First-principles data

Crystal & Space group & System & Method & Separation of the cobalt–silicon neighbours most extended by the load under a mean linear strain of 10% [Å] & Separation of the cobalt–silicon neighbours most extended by the load under a mean linear strain of 12% [Å] & Separation of the cobalt–silicon neighbours most extended by the load under a mean linear strain of 14% [Å] & Separation of the cobalt–silicon neighbours most extended by the load under a mean linear strain of 16% [Å] & Separation of the cobalt–silicon neighbours most extended by the load under a mean linear strain of 18% [Å] \\
\hline
CoSi$_2$ & Fm$\bar{3}$m, No. 225 & fluorite phase, under isotropic tensile stress & DFT (r2SCAN) & 2.531 & 2.577 & 2.623 & 2.669 & 2.715 \\